First-principles data

Task: estimate the r2SCAN result for Ti$_{2}$Al$_{2}$C$_{3}$ (C2/m).
Answer: mean distance from the Ti site to its 5 nearest neighbours 2.162 Å